Simulation summary

DFT-LDA run on Ta4AlB10 (tantalum aluminum boride) (P6/mmm) (remark: doubtful: it includes the strain energy of another functional's geometry) finished: formation energy = -0.58 eV/atom
GGA-PBEsol run on Hf2ZrW3N6 (hafnium zirconium tungsten nitride) (P3) finished: formation energy = -1.20 eV/atom
HSE06 hybrid DFT run on CsTl2NbTe4 (cesium thallium niobium telluride) (I-42m) finished: formation energy = -0.60 eV/atom
r2SCAN meta-GGA run on Zr-Cu-In compound ZrCu2In (Fm-3m) finished: formation energy = -0.28 eV/atom